Calculated properties

Q: What does G0W0@ωB97X-D3(BJ)//ωB97X-D3(BJ) give for gaseous Cu(nacnac)(C2H4) (name: (N,N'-dimethyl-2,4-pentanediiminato)(ethylene)copper) (remark: not checked against measurements)?
A: The BE of occupied level 19 (levels counted from the highest, degeneracies grouped) is 14.9 eV, the BE of occupied level 20 (levels counted from the highest, degeneracies grouped) is 15.0 eV, the BE of occupied level 21 (levels counted from the highest, degeneracies grouped) is 15.5 eV, the BE of occupied level 22 (levels counted from the highest, degeneracies grouped) is 15.9 eV, the BE of occupied level 23 (levels counted from the highest, degeneracies grouped) is 16.2 eV and the BE of occupied level 24 (levels counted from the highest, degeneracies grouped) is 16.7 eV.

Task: estimate the G0W0@ωB97X-D3(BJ)//ωB97X-D3(BJ) result for gaseous Cu(OMe)2 (name: dimethoxocopper) (remark: not checked against measurements).
Answer: BE of occupied level 19 (levels counted from the highest, degeneracies grouped) 15.3 eV, BE of occupied level 20 (levels counted from the highest, degeneracies grouped) 15.5 eV, BE of occupied level 21 (levels counted from the highest, degeneracies grouped) 15.6 eV, BE of occupied level 22 (levels counted from the highest, degeneracies grouped) 16.3 eV, BE of occupied level 23 (levels counted from the highest, degeneracies grouped) 21.9 eV and BE of occupied level 24 (levels counted from the highest, degeneracies grouped) 30.0 eV

Q: What does G0W0@ωB97X-D3(BJ)//ωB97X-D3(BJ) give for gaseous RuCl(NH2) (name: amidochlororuthenium) (remark: not checked against measurements)?
A: The BE of occupied level 19 (levels counted from the highest, degeneracies grouped) is 25.9 eV and the BE of occupied level 20 (levels counted from the highest, degeneracies grouped) is 26.6 eV.

Q: What does G0W0@ωB97X-D3(BJ)//ωB97X-D3(BJ) give for gaseous ZrCl4(PMe3) (name: tetrachloro(trimethylphosphine)zirconium) (remark: not checked against measurements)?
A: The BE of occupied level 19 (levels counted from the highest, degeneracies grouped) is 38.2 eV.

Q: What does G0W0@ωB97X-D3(BJ)//ωB97X-D3(BJ) give for gaseous Co(CO)(NO)(OH2) (name: aqua(carbonyl)(nitrosyl)cobalt) (remark: not checked against measurements; spin-contaminated)?
A: The BE of occupied level 19 (levels counted from the highest, degeneracies grouped) is 33.5 eV and the BE of occupied level 20 (levels counted from the highest, degeneracies grouped) is 34.5 eV.

Task: estimate the G0W0@ωB97X-D3(BJ)//ωB97X-D3(BJ) result for gaseous AlMe(NEt2) (name: (diethylamido)(methyl)aluminium) (remark: not checked against measurements).
Answer: BE of occupied level 19 (levels counted from the highest, degeneracies grouped) 22.8 eV, BE of occupied level 20 (levels counted from the highest, degeneracies grouped) 24.2 eV and BE of occupied level 21 (levels counted from the highest, degeneracies grouped) 27.2 eV

Task: estimate the G0W0@ωB97X-D3(BJ)//ωB97X-D3(BJ) result for gaseous HfCp2(OMe) (name: bis(cyclopentadienyl)(methoxo)hafnium) (remark: not checked against measurements).
Answer: BE of occupied level 19 (levels counted from the highest, degeneracies grouped) 29.3 eV, BE of occupied level 20 (levels counted from the highest, degeneracies grouped) 38.6 eV and BE of occupied level 21 (levels counted from the highest, degeneracies grouped) 39.2 eV

Q: What does G0W0@ωB97X-D3(BJ)//ωB97X-D3(BJ) give for gaseous As(NMe2)2 (name: bis(dimethylamido)arsenic) (remark: not checked against measurements)?
A: The BE of occupied level 19 (levels counted from the highest, degeneracies grouped) is 22.9 eV, the BE of occupied level 20 (levels counted from the highest, degeneracies grouped) is 27.5 eV and the BE of occupied level 21 (levels counted from the highest, degeneracies grouped) is 28.0 eV.